Calculated properties

[DFT-PBEsol] Mn3Ga4 (space group R-3m), (10-11) surface, 3.5 Å film: workfunction = 4.07 eV
[LAK] Au₄AlP₁₀ (space group R3m): density of states N(E) averaged over approximately EF ± 0.4 eV = 0.202 states/eV per atom
[DFT-PBEsol] Pd₃CuO (space group Pm-3m): unit-cell parameter a = 4.081 Å, crystallographic density Dx = 9.742 g cm⁻³, average nearest-neighbor distance = 2.210 Å, average distance from Pd to its 2 nearest neighbors = 2.041 Å
[rVV10] VPtSSe₃ (space group Cm), freestanding sheet, 1-layer slab (remark: doubtful): VBM depth below vacuum = 5.29 eV
[DFT-HSE06] AgSn₄Se₅(100) surface (space group I4/m), 9.2-Å-thick slab: workfunction = 4.72 eV
[r2SCAN+rVV10] In₃AsS₃(010) surface (space group Cm), 4.0-Å-thick slab: E_vac − E_CBM = 4.18 eV
[r2SCAN+D3(BJ)] Sr₂SnO₂S₂(010) surface (space group C2/m), 3.8-Å-thick slab: E_vac − E_CBM = 3.11 eV
[DFT-PBEsol] Ce₂Cu₂O₂TeS (space group Imma): magnetization M = 0.25 μB per atom
[DFT-r2SCAN] Nb₃MoCo₃ (space group P6mm): volume per atom = 14.1 Å3/atom
[DFT-r2SCAN] TiAg₂(10-11) surface (space group P6/mmm), 11.1-Å-thick slab: γ_surf = 1.34 J m⁻²
[DFT-PBEsol] ZrTiN(010) surface (space group C2/m), 9.5-Å-thick slab: workfunction = 3.07 eV
[DFT-HSE06] Pt₃Zn₂(0001) surface (space group R-3m), 10.6-Å-thick slab (remark: doubtful: it includes the strain energy of another functional's geometry): γ_surf = 1.08 J m⁻²